| compound | case | functional | remark | In 3d core-level shift (CLS) from the mean In binding energy in the pristine film [eV] |
|---|---|---|---|---|
| amorphous In-Ga-Zn-O (In:Ga:Zn = 5:1:3) | In atom (with a share of the trapped electrons; neighbours O at 2.10, 2.21, 2.27, 2.30 and 2.36 Å; nearest metal In at 2.75 Å; 2.64 Å from the defect) at interstitial H (charge -1; as a hydroxyl; nearest metals Zn at 2.6 Å, In at 2.6 Å, Zn at 3.0 Å, In at 3.0 Å and In at 3.2 Å) | r2SCAN ΔSCF | not checked against measurements; a learned potential made the glass; it may ionize in a larger cell; metals trap two of the electrons, and in HSE06 such forms are almost never as stable as charge +1; includes a lasting rearrangement of the glass; without the cell's charged background, about 0.2 eV higher per unit of positive charge | -0.48 |